Calculated properties

Within r²SCAN, the (100) surface of HfNbO3N (P21) is found to have a VBM depth below vacuum (semi-local functional) of 7.24 eV and an EA (semi-local DFT) of 4.36 eV.